First-principles data

tetragonal Y4RhPd15 [P4/mmm] by DFT (r2SCAN) => shear elastic modulus 55 GPa, E 146 GPa
Nb2C [P-3m1], (0001) surface by DFT (r2SCAN) => electron work function 4.62 eV
hexagonal AuScO2 [P63/mmc] by DFT (r2SCAN) (remark: with spin-orbit coupling) => decomposition energy (negative if stable) 31 meV per atom
monoclinic Sr4AsI5 [P2/m] by vdW-DF-cx => computed VBM–CBM gap 1.70 eV